First-principles data

P$_{Se}$ in 1T-tin(IV) selenide (space group P$\bar{3}$m1, trigonal) (1 out of 18) was studied in PET-OMat-S+D3(BJ) (machine-learned potential), where its energy of substitution equals 1.5 eV.

Within WC, Pb$_{Ag}$ in AgCuZnGeTe$_{4}$ (space group I$\bar{4}$, tetragonal) (1 out of 4) (remark: doubtful: it includes the strain energy of another functional's geometry) is found to have an energy of substitution of 0.4 eV.

A neutral H interstitial in BaPdSbO6 (space group P312) (27-atom cell) was studied in r²SCAN+rVV10, where its mean density of states in a window of roughly ±0.4 eV centred on E$_{F}$ equals 0.543 states/eV per atom.

Bi$_{4}$TeSe$_{3}$S$_{2}$ (space group Cm, monoclinic) was studied in rev-vdW-DF2, where its ΔH$_{mix}$ relative to Bi$_{2}$Te$_{2}$S (C2/m) and Bi$_{2}$Se$_{2}$S (C2/m) equals 2.622 meV atom⁻¹.

Ni$_{Co}$ (11-fold site) in MnCo$_{5}$Ge$_{3}$ (space group P6$_{3}$/mcm, hexagonal) (1 out of 20) was studied in BEEF-vdW (remark: not the ground state; doubtful: the cells may differ in a second way, such as a distortion that only some of them made, so their differences needn't come from the stated change), where its mean density of states in a window of roughly ±0.4 eV centred on E$_{F}$ equals 1.000 states/eV per atom, its spin polarisation of the electronic states near the Fermi level equals -30.51 % and its M$_{tot}$ per cell equals 22.82 μ_B.

the (11$\bar{2}$0) PtPd$_{3}$ surface (space group P$\bar{6}$m2, hexagonal) (slab thickness = 8.2 Å) was studied in HSE (remark: doubtful: it includes the strain energy of another functional's geometry), where its surface energy equals 1.7 J m-2.

N$_{C}$ (site 2 of 3) in GeSi$_{5}$C$_{5}$Sn (space group P3, trigonal) (1 out of 30) was studied in HSE, where its calculated maximum bandgap in the neighbourhood of the Fermi energy equals 2.365 eV and its calculated occupied-unoccupied gap equals 0.000 eV.

Within GGA-PBEsol, the (10$\bar{1}$0) Sc$_{3}$FeGa$_{3}$Sn$_{2}$ surface (space group P$\bar{6}$2m, hexagonal) (slab thickness = 6.0 Å) is found to have a mean density of states in a window of roughly ±0.2 eV centred on E$_{F}$ of 0.672 states/eV per atom.